Calculated properties

[rev-vdW-DF2] H2O adsorbed on Pt(111), with a quarter layer of O in fcc hollows (2×2), coverage 0.94 per nm², intact: shortest bond from adsorbate O to surface Pt = 2.37 Å